DFT results

When NbMoCN (P3m1) is calculated with SCAN, the electronic DOS in a window of about ±0.4 eV centered on the Fermi energy is 0.314 states/eV per atom.
We ran DFT (LDA) on S substituting for N in rock-salt InN (Fm-3m) (1 in 16) and found that its electronic DOS in a window of about ±0.4 eV centered on the Fermi energy is 0.053 states/eV per atom.
When LiRuZn<sub>2</sub> (Fm-3m) is calculated with DFT-PBEsol, the electronic DOS in a window of about ±0.4 eV centered on the Fermi energy is 0.493 states/eV per atom.
We ran DFT (LDA) on a substitutional manganese impurity at the iron site (Mn<sub>Fe</sub>) (next to 4 Co, 4 Ni and 4 Pd) in Fe<sub>3</sub>CoPd<sub>4</sub>Ni<sub>4</sub> (Pmm2) (16.7% Mn doping) and found that its electronic DOS in a window of about ±0.4 eV centered on the Fermi energy is 1.016 states/eV per atom, its spin polarization P close to the Fermi level is -43.43 %, its net spin magnetisation per cell is 28.52 μ_B and its largest local magnetic moment (spin contribution) is 3.034 μ_B.
We ran r²SCAN+rVV10 on ordered ZrS<sub>1.5</sub>Se<sub>0.5</sub> (P3m1) (remark: doubtful) and found that its electronic DOS in a window of about ±0.4 eV centered on the Fermi energy is 0.165 states/eV per atom.
We ran RPBE on a neutral germanium-site vacancy (V<sub>Ge</sub>) (next to 3 Si and 1 Sn) in ordered Sn<sub>0.5</sub>Ge<sub>0.25</sub>Si<sub>0.25</sub> (P3m1) (32-atom supercell) and found that its electronic DOS in a window of about ±0.4 eV centered on the Fermi energy is 0.215 states/eV per atom.
We ran DFT-PBE on ordered W<sub>0.5</sub>Mo<sub>0.5</sub>ZrSe<sub>4</sub> (Pmm2) and found that its electronic DOS in a window of about ±0.4 eV centered on the Fermi energy is 0.562 states/eV per atom.
When Li<sub>2</sub>Mg<sub>4</sub>GaAg (P4/mmm) is calculated with PBE+D3(BJ), the electronic DOS in a window of about ±0.4 eV centered on the Fermi energy is 0.250 states/eV per atom.
When TaSiC<sub>2</sub> (P3m1) is calculated with RPBE, the electronic DOS in a window of about ±0.4 eV centered on the Fermi energy is 0.398 states/eV per atom.
We ran DFT (LDA) on a substitutional bismuth impurity at the selenium site (Bi<sub>Se</sub>) (site 2 of 3) in TaWSSe<sub>3</sub> (P3m1) (substitution level 1/12) and found that its electronic DOS in a window of about ±0.4 eV centered on the Fermi energy is 0.285 states/eV per atom.
We ran DFT (r2SCAN) on the neutral nitrogen interstitial (N<sub>i</sub>) in PtAu (R-3m) (32-atom supercell) and found that its electronic DOS in a window of about ±0.4 eV centered on the Fermi energy is 0.511 states/eV per atom.
We ran RPBE on FeNi<sub>2</sub>O<sub>4</sub> (Fd-3m) (remark: doubtful) and found that its electronic DOS in a window of about ±0.4 eV centered on the Fermi energy is 0.775 states/eV per atom.
When a substitutional sulfur impurity at the selenium site (S<sub>Se</sub>) in nickel diselenide (Pa-3) (substitution level 1/16) is calculated with DFT-PBEsol, the electronic DOS in a window of about ±0.4 eV centered on the Fermi energy is 0.595 states/eV per atom.
When AuCuSn2 (P-3m1) is calculated with revPBE+D3(BJ), the electronic DOS in a window of about ±0.4 eV centered on the Fermi energy is 0.342 states/eV per atom.
We ran vdW-DF2 on a neutral tellurium-site vacancy (V<sub>Te</sub>) (next to 3 Nb) in WNbSe<sub>2</sub>Te<sub>2</sub> (P3m1) (24-atom supercell) and found that its electronic DOS in a window of about ±0.4 eV centered on the Fermi energy is 0.266 states/eV per atom.
When a substitutional niobium impurity at the tungsten site (Nb<sub>W</sub>) in TaWSe<sub>4</sub> (P-6m2) (substitution level 1/4) is calculated with DFT (LDA) (remark: doubtful), the electronic DOS in a window of about ±0.4 eV centered on the Fermi energy is 0.496 states/eV per atom.